Crystal & Symmetry & Theory & Result \\
\hline
Ba2TmCu3O7 & Pmmm & r2SCAN meta-GGA & 5p-projected electron count per Ba site in the occupied bands 5.9; Ba 5p-band center vs. EF (occupied states) -10.91 eV; 5d-projected electron count per Tm site in the occupied bands 1.2; Tm 5d-band center vs. EF (occupied states) -3.85 eV; 3d-projected electron count per Cu site in the occupied bands 9.2; Cu 3d-band center vs. EF (occupied states) -2.82 eV \\
Lu(OH)2Cl & #11 & r2SCAN+rVV10 & 5d-projected electron count per Lu site in the occupied bands 1.2; DOS-weighted average of E − E_VBM over occupied Lu 5d states -3.03 eV; 4f-projected electron count per Lu site in the occupied bands 14; DOS-weighted average of E − E_VBM over occupied Lu 4f states -2.06 eV; 2p-projected electron count per O site in the occupied bands 5.0; DOS-weighted average of E − E_VBM over occupied O 2p states -3.07 eV \\
rubidium copper telluride Rb3CuTe2 & #167 & r2SCAN+rVV10 & 5p-projected electron count per Te site in the occupied bands 5.2; DOS-weighted average of E − E_VBM over occupied Te 5p states -1.02 eV \\
rhodium tin iridium oxide RhSnIrO6 & #102 & r2SCAN meta-GGA & 4d-projected electron count per Rh site in the occupied bands 7.1; Rh 4d-band center vs. EF (occupied states) -3.00 eV; 5s-projected electron count per Sn site in the occupied bands 0.6; Sn 5s-band center vs. EF (occupied states) -7.79 eV; 5p-projected electron count per Sn site in the occupied bands 0.8; Sn 5p-band center vs. EF (occupied states) -5.86 eV \\
strontium zinc molybdenum oxide Sr2ZnMoO6 & #225 & r2SCAN meta-GGA & 3d-projected electron count per Zn site in the occupied bands 9.9; DOS-weighted average of E − E_VBM over occupied Zn 3d states -4.09 eV; 4d-projected electron count per Mo site in the occupied bands 3.4; DOS-weighted average of E − E_VBM over occupied Mo 4d states -4.60 eV; 2p-projected electron count per O site in the occupied bands 5.1; DOS-weighted average of E − E_VBM over occupied O 2p states -2.41 eV \\
C6H18Br4N2Po & Cc & r2SCAN+rVV10 & 6p-projected electron count per Po site in the occupied bands 3.3; DOS-weighted average of E − E_VBM over occupied Po 6p states -2.36 eV; 4p-projected electron count per Br site in the occupied bands 5.5; DOS-weighted average of E − E_VBM over occupied Br 4p states -2.29 eV \\
francium vanadium sulfide Fr2VS2 & #72 & r2SCAN+rVV10 & 3d-projected electron count per V site in the occupied bands 3.8; DOS-weighted average of E − E_VBM over occupied V 3d states -1.58 eV; 3p-projected electron count per S site in the occupied bands 5.1; DOS-weighted average of E − E_VBM over occupied S 3p states -3.72 eV \\
platinum gold germanide PtAuGe3 & #12 & r2SCAN meta-GGA & 4p-projected electron count per Ge site in the occupied bands 2.6; Ge 4p-band center vs. EF (occupied states) -3.52 eV \\
calcium gallium germanide Ca2GaGe & #11 & r2SCAN meta-GGA & 4s-projected electron count per Ga site in the occupied bands 1.4; Ga 4s-band center vs. EF (occupied states) -5.83 eV; 4p-projected electron count per Ga site in the occupied bands 2.9; Ga 4p-band center vs. EF (occupied states) -1.68 eV; 4s-projected electron count per Ge site in the occupied bands 1.5; Ge 4s-band center vs. EF (occupied states) -8.14 eV \\
UNpGa intermetallic & #2 & r2SCAN meta-GGA & 5f-projected electron count per Np site in the occupied bands 4.2; Np 5f-band center vs. EF (occupied states) -1.06 eV; 4s-projected electron count per Ga site in the occupied bands 0.9; Ga 4s-band center vs. EF (occupied states) -6.42 eV; 4p-projected electron count per Ga site in the occupied bands 1.7; Ga 4p-band center vs. EF (occupied states) -2.18 eV \\
bismuth copper sulfide BiCu6S6 & #8 & r2SCAN meta-GGA & 6s-projected electron count per Bi site in the occupied bands 1.9; Bi 6s-band center vs. EF (occupied states) -10.10 eV; 6p-projected electron count per Bi site in the occupied bands 2.2; 3d-projected electron count per Cu site in the occupied bands 9.6; Cu 3d-band center vs. EF (occupied states) -2.39 eV; 3p-projected electron count per S site in the occupied bands 4.8 \\
cesium rubidium hydride Cs3Rb5H8 & #166 & r2SCAN+rVV10 & 5p-projected electron count per Cs site in the occupied bands 6.0; DOS-weighted average of E − E_VBM over occupied Cs 5p states -8.39 eV; 4p-projected electron count per Rb site in the occupied bands 6.0; DOS-weighted average of E − E_VBM over occupied Rb 4p states -10.78 eV; 1s-projected electron count per H site in the occupied bands 1.6; DOS-weighted average of E − E_VBM over occupied H 1s states -0.69 eV \\
potassium uranium chloride K3UCl6 & #14 & r2SCAN+U & 3p-projected electron count per K site in the occupied bands 6.0; DOS-weighted average of E − E_VBM over occupied K 3p states -14.33 eV; 6d-projected electron count per U site in the occupied bands 1.7; 5f-projected electron count per U site in the occupied bands 3.2; DOS-weighted average of E − E_VBM over occupied U 5f states -0.08 eV; 3p-projected electron count per Cl site in the occupied bands 5.6 \\
barium lanthanum hydride BaLa2H8 & #71 & r2SCAN meta-GGA & 1s-projected electron count per H site in the occupied bands 1.3; DOS-weighted average of E − E_VBM over occupied H 1s states -2.30 eV \\
trifluorophenylboronic acid (C6H4BF3O2) & #14 & r2SCAN+rVV10 & 2p-projected electron count per C site in the occupied bands 2.6; DOS-weighted average of E − E_VBM over occupied C 2p states -4.68 eV; 1s-projected electron count per H site in the occupied bands 0.5; DOS-weighted average of E − E_VBM over occupied H 1s states -6.31 eV; 2p-projected electron count per B site in the occupied bands 1.3; DOS-weighted average of E − E_VBM over occupied B 2p states -5.00 eV \\
lithium thallium chromium bromide LiTl2CrBr6 & #14 & r2SCAN+U+rVV10 & 6s-projected electron count per Tl site in the occupied bands 2.0; DOS-weighted average of E − E_VBM over occupied Tl 6s states -3.30 eV; 6p-projected electron count per Tl site in the occupied bands 0.8; 3d-projected electron count per Cr site in the occupied bands 4.5; DOS-weighted average of E − E_VBM over occupied Cr 3d states -2.56 eV; 4p-projected electron count per Br site in the occupied bands 5.4 \\